Computed values

Ni2Zr4N in Fd-3m was studied in r2SCAN, where its magnetic moment per atom equals 0.0 Bohr magnetons per atom.

AlInMgTe4 in I-4 was studied in r2SCAN+rVV10, where its cell volume per atom equals 34 Å3/atom.

PbCs2Ge in I41/a was studied in r2SCAN, where its shear modulus μ equals 7 GPa and its elastic modulus equals 17 GPa.

The (130) surface plane of Sn2FeSbO8 in Cmmm was studied in r2SCAN+U (remark: may be polar), where its surface energy per unit area equals 1.5 J/m^2.